DFT results

| Formula | Symmetry | System | Theory | Remark | Result |
|---|---|---|---|---|---|
| WSSe | - | two-dimensional crystal | PBE+D3(BJ) | doubtful | CBM depth below vacuum 4.0 eV |
| Al2GaTiSb2As2 | No. 25 | 4 + 4 superlattice | PBE | - | largest single-site spin moment (m_max) 0.843 Bohr magnetons |
| ZnCdSeTe | P3m1 | 1 + 1 superlattice | WC | - | V/N 28 Å³/atom |
| BiAl2Ti4Sb | No. 25 | 2 + 2 superlattice | SCAN | - | density of states within about 0.4 eV of the Fermi energy 0.708 states/eV per atom |
| BaPBr | No. 9 | - | WC | doubtful: it includes the strain energy of another functional's geometry | formation energy -1.1 eV atom⁻¹ |
| NbNI | - | two-dimensional crystal | MACE-MPA-0 (machine-learned potential) | doubtful: it includes the strain energy of another functional's geometry | formation energy -0.3 eV atom⁻¹ |
| YGaSc4N6 | P2/m | 1 + 1 superlattice | LDA | - | V/N 11 Å³/atom |
| WMoTi2Se8 | No. 187 | 2 + 2 superlattice | LDA | - | density of states within about 0.4 eV of the Fermi energy 0.330 states/eV per atom |